compound	system	method	remark	segregation energy from a substitutional site in bulk NiSi (negative if bound) [eV]
Mn replacing Si at the (101) twin boundary in NiSi with the MnP structure	solute on the Si site 1.8 Å away from the interface plane, boundary area of 1.01 nm² per solute atom	r2SCAN meta-GGA	not checked against measurements	-0.07